DFT results

| crystal | case | functional | remark | Hf 4f initial-state CLS (binding-energy scale, perfect-crystal reference) of one atom at a distance of 1.9 Å from the defect centre [eV] | Hf 4f initial-state CLS (binding-energy scale, perfect-crystal reference) of one atom at a distance of 2.0 Å from the defect centre [eV] | initial-state ΔEB(Hf 4f), defective minus perfect crystal, for a single atom 2.3 Å from the defect centre (lower signed value of 2 site types there) [eV] | initial-state Hf 4f core-level binding energy shift relative to the pristine crystal for an atom 2.3 Å from the defect center (higher value of 2 inequivalent site types at that distance) [eV] | Hf 4f initial-state CLS (binding-energy scale, perfect-crystal reference) of one atom at a distance of 3.9 Å from the defect centre [eV] | Hf 4f initial-state CLS (binding-energy scale, perfect-crystal reference) of one atom at a distance of 4.7 Å from the defect centre [eV] |
|---|---|---|---|---|---|---|---|---|---|
| monoclinic hafnium dioxide | sulfur–nitrogen complex (S_O–N_i), charge state -3, at the O site coordinated by 3 Hf at 2.04–2.14 Å | r2SCAN | such values missed their lab check, which had only other elements; the frozen core may make Hf's shifts 10 to 20% too large | -0.99 | -0.81 | -0.87 | -0.68 | -0.69 | -0.58 |